Computed values

| compound | space group | expt. | functional | remark | formation enthalpy [eV atom⁻¹] |
|---|---|---|---|---|---|
| Mn2FePtNi4 | Cmmm | - | WC | doubtful: it includes the strain energy of another functional's geometry | -0.1 |
| Ca3FeN3 | Cmcm | - | PBEsol | - | -0.9 |
| ScPd | Cmcm | ScPd (phase not stated): formation enthalpy = -179 kJ/mol (298 K, high temperature calorimetry) | r2SCAN | - | -0.9 |
| BaInGaO4 | Imma | - | r2SCAN | - | -2.1 |